Simulation summary

## F adsorbed on clean ZrN(100), coverage 19.1 nm⁻², 0.84 nm² cell
r²SCAN+rVV10 results
remark: a rebuilt layer, which a real surface needn't reach; from a provisional projection; the slab may be too thin
mean F-Zr ICOHP (added F bonded to 2 Zr): -3.63 eV
mean F-Zr bond order ICOBI (added F bonded to 2 Zr): 0.40